At the rev-vdW-DF2 level, triclinic BeHfF₆ [P1, #1] shows a computed least direct gap of 6.90 eV.
At the rev-vdW-DF2 level, monoclinic AgAlP₂S₆ [C2, #5] shows a density of 3.18 g/cm³ and an energy above competing phases of -15 meV/atom.
According to r2SCAN, cubic ScBe [Pm-3m, #221] has an energy of formation of -0.06 eV per atom.
According to HSE06, AgP8I [P21/m] has a computed least direct gap of 0.90 eV.
At the r2SCAN+rVV10 level, Sc2RuSi2 [C2/m] shows an energy of formation of -0.94 eV per atom.
At the r2SCAN+rVV10, averaged at 300 K level, rhombohedral Li₃SnSb₃Te₇ [R3, #146] shows a mean hole mass of 0.23 mₑ.
According to LDA, rhombohedral Ac₂PI [R-3m, #166] has a density of 7.86 g/cm³ and a states at Fermi level of 0.36 per eV per atom.
According to r2SCAN+rVV10, monoclinic SbAsP₂ [Cm, #8] has an energy above competing phases of 92 meV/atom.
At the r2SCAN level, cubic InBr [Fm-3m, #225] shows an energy of formation of -0.71 eV per atom. Measurements on InBr (Cmcm) find a formation enthalpy of -175.3 kJ/mol (298 K).
According to PBEsol, orthorhombic NbPdPt [Imm2, #44] has a mean linear thermal expansion at 300 K in the full quasi-harmonic approximation by PBEsol of 8.7 10⁻⁶/K, a share of the other modes' expansion at 300 K that stiffening modes cancel, by PBEsol of 0.0 % and a mismatch with 8 × 10⁻⁶/K of the mean linear thermal expansion from 300 to 1000 K by PBEsol of 0.7 10⁻⁶/K.
At the Boltzmann equation in PET-MAD, on a structure that the potential relaxed and DFT didn't level, tetragonal Li₂CdSiO₄ [I-42m, #121] (temperature: 300) shows a mean lattice thermal conductivity at 300 K by the Boltzmann equation in a learned potential of 8.72 W/(m K), a lattice thermal conductivity in its best direction at 300 K by the Boltzmann equation in a learned potential of 10.54 W/(m K), a lattice thermal conductivity in its worst direction at 300 K by the Boltzmann equation in a learned potential of 5.10 W/(m K), a ratio of the best direction's lattice thermal conductivity to the worst's at 300 K by the Boltzmann equation in a learned potential of 2.07, a mean lattice thermal conductivity with one isotope of each element at 300 K by the Boltzmann equation in a learned potential of 8.96 W/(m K) and a mean width of the phonons, as a share of their frequency, at 300 K by the Boltzmann equation in a learned potential of 1.8 %.
At the r2SCAN level, rhombohedral NaScS₂ [R-3m, #166] shows a volume of 20.1 Å³ per atom.